Computed values

At the PET-OMat-S (machine-learned potential) level, YIrP2 in I-4m2 (on the lattice of YNiP2) (remark: without LO-TO splitting) shows a highest phonon wavenumber at q = 0 (without LO–TO splitting) of 451 cm-1.

At the DFT-HSE06 level, Sc2SeTe in R-3m shows a calculated VBM–CBM gap of 0.00 eV.

At the SCAN level, PdTe3Se2 in P2/m (remark: doubtful: it includes the strain energy of another functional's geometry) shows an E$_f$ of -0.18 eV atom⁻¹.

At the PET-OMat-S (machine-learned potential) level, rhombohedral Ba$_2$NiZn in No. 160 shows a softest optical mode frequency at q = 0 (negative if unstable) of 43.63 cm-1.

At the DFT-PBEsol level, hexagonal Zr$_2$N$_2$Se in No. 194 ((0001) biaxial strain, ε = +1%) shows an energy difference ΔE with respect to the unstrained lattice of 3.025 meV per atom and an avg. in-plane stress (+ = tension) of 3.187 GPa.

According to DFT-PBEsol, BaScAgSe3 in Cmcm (remark: doubtful) has a relative permittivity ε$_r$ (electronic contribution, averaged over directions) of 8.952 and a n$_{avg}$ (long-wavelength limit, mean over directions) of 2.992.

According to LDA (VWN), BeCd3Te2Se2 in Cmm2 (remark: doubtful: it includes the strain energy of another functional's geometry) has a BeCd$_3$Se$_4$–BeCd$_3$Te$_4$ mixing energy (P$\bar{4}$3m endmembers as reference) of 17.18 meV per atom.

At the DFT (LDA) level, tetragonal Cs$_2$AgI in No. 123 shows an electron effective mass of 0.31 m_0.

According to DFT-r2SCAN, Al3BP3As in Pmm2 (+1.5% biaxial strain in the (001) plane) has a softest optical mode frequency at q = 0 (negative if unstable) of 105.2 cm-1.

At the DFT-r2SCAN level, monoclinic ordered ZnS$_{0.25}$Se$_{0.75}$ in No. 8 shows an E$_f$ of -0.88 eV atom⁻¹.

At the DFT-r2SCAN level, orthorhombic ordered Cd$_{0.5}$Zn$_{0.5}$Te in No. 26 (strained +4.5% in shear between [100] and [001]) shows an energy difference ΔE with respect to the unstrained lattice of 3.026 meV per atom and a shear component of the stress tensor of 0.677 GPa.

At the GAM level, Hf2GaN in P63/mmc (+1.5% uniaxial strain along [1-100], other dimensions held) shows an energy difference ΔE with respect to the unstrained lattice of 3.008 meV per atom and a uniaxial tensile stress (negative in compression) of 4.311 GPa.

According to DFT-PBEsol, orthorhombic YGa$_3$N$_4$ in No. 25 (constrained to the InGa$_3$N$_4$ lattice) has a total (electronic + ionic) dielectric constant of 11.6.

According to r2SCAN+rVV10, cubic MnCu$_4$In in No. 216 has a mean atomic volume of 13.6 Å^3/atom.

According to DFT-r2SCAN, tetragonal ZrNbGe$_2$Sb$_2$ in No. 99 ((001) biaxial strain, ε = -3%) has a softest optical mode frequency at q = 0 (negative if unstable) of 109.5 cm-1.

At the PET-OMAD-S (machine-learned potential) level, Mg3MoAs4 in Pmn21 shows a mean atomic volume of 25.8 Å^3/atom.